formula  case  method  remark  bond distance R(P–Cl) [Å]  distance from adsorbate P to the bonded surface O atom [Å]  z − z(top heavy atom of the adsorbate-free surface) [Å]
amorphous SiO₂ with a surface OH density of 4.1 nm⁻²  P atom (in ClP; bonded to Cl, and to 2 O of the surface) of the adsorbed product of the step O-H* + O-PCl2* → (O)2PCl* + HCl (earlier: PCl3 binds at O-H and loses Cl as HCl), surface coverage 0.69 nm⁻²  r²SCAN+rVV10  one small patch, and a learned potential made the glass; the surface is metastable, as it has a lower form; the product may have lower forms  2.11  1.61  -0.3